DFT results

- TiSi2 (space group Cmcm), Ta migration by the vacancy mechanism, on Ti's site, paired with a vacancy of Ti, axes a < c < b: RPBE on r2SCAN geometries (remark: not checked against measurements; an upper bound; activation energies built on it missed their lab check) migration energy along [100] 5.11 eV, upper bound on E$_m$ for in-plane migration in (010) 5.46 eV, upper bound on the 3D migration barrier 6.80 eV, energy of the highest solute–vacancy exchange transition state above the lowest-energy solute–vacancy pair 4.17 eV
- asymmetric 69° grain boundary (-3 -7 5)/(3 -1 11) in L10 TiAl: RPBE (remark: not checked against measurements; sensitive to the k-points) grain boundary formation energy 1.12 J/m2
- (10$\bar{1}$0) surface of AlN with one NH$_2$ bonded to each outermost aluminum atom and one H to each outermost nitrogen atom, etch step *Al + *NH + HF(g) + H2O(g) → *Al-F + *NH-H + H2O(g) (HF splitting its H-F bond over Al and NH, with H2O as the proton's relay), A$_{cell}$ = 0.93 nm²: rev-vdW-DF2//r2SCAN+rVV10 (remark: not checked against measurements; other bonds change too) relative energy of the separated products (separated reactants = 0) -0.73 eV
- HfO$_2$ (space group Pca2$_1$, No. 29), Ti–Zr complex ($\mathrm{Ti_{Hf}}$–$\mathrm{Zr_{Hf}}$), charge -1, spin 1/2, about C1 symmetry, nucleus: Ti with 7 O at 2.03 to 2.39 Å, part of the defect and with the most spin: DD-PBE0 on HSE06 geometries (remark: transition-metal guests' couplings missed their lab check; much of the isotropic part may be the PAW potential's error; the electron may be partly the host's own; the orbital term is left out, and may be large) ⁴⁷Ti Fermi contact term a$_{iso}$ 43.1 MHz
- the reaction NH3* → NH2* + H* on Ru(0001) precovered with 1.9 Me-amd per nm², 1.59 nm² cell, Me-amd: N,N'-dimethylacetamidinate: RPBE//rev-vdW-DF2 activation energy (E$_a$) relative to the adsorbed reactant state 1.20 eV, reverse activation energy relative to the separately adsorbed products 1.60 eV
- amorphous In-Zn mixed oxide with a molar In-to-Zn ratio of 1:5, O atom (bonded to 1 In and 3 Zn; 3.55 Å from the defect) at interstitial H (charge -1; as H on metal; nearest metals Zn at 1.7 Å, In at 1.9 Å, In at 2.8 Å, Zn at 2.8 Å and Zn at 2.9 Å): DFT (r2SCAN) (remark: not checked against measurements; a learned potential made the glass; usually not the lowest form at this charge; without the cell's charged background, about 0.2 eV higher per unit of positive charge; with the core hole its sign may differ) initial-state ΔBE(O 1s) vs. the O mean in the defect-free film -0.12 eV, defect-induced initial-state shift in the O 1s binding energy of the same atom -0.01 eV
- third intermediate in the aqueous cleavage of the Ti-N bond of Ti(OH)3-NHTi(OH)3 (a cluster model of the oxidised surface of a nitride of Ti) by HO2⁻ (keeping its O-O bond), 3 further explicit waters, etchant at 1 mol/L, a path on which the metal first binds the new group; at this point: with the bond whole and a new group other than water on the metal: ωB97M-V/SMD//B3LYP-D4 Wiberg bond index of the Ti–N bond to the leaving group 0.46, charge of the central Ti in Knizia's intrinsic atomic orbital scheme 1.43 e, IAO atomic charge on the departing N atom -0.94 e
- TaI$_2$ on Al-precovered (17.2 nm⁻²), Al-terminated Al$_3$Ta(110), slab cell with a surface area of 1.4 nm²: RPBE//rev-vdW-DF2 (remark: the same calculation in rev-vdW-DF2 missed its lab check on clean surfaces; the surface itself rearranges; an adsorbed state may be short-lived) E$_{form}$ (ref. Ta(s), HI(g), H$_2$(g)) -1.43 eV, coverage-induced change in adsorption energy from the clean surface (positive if weaker) 0.52 eV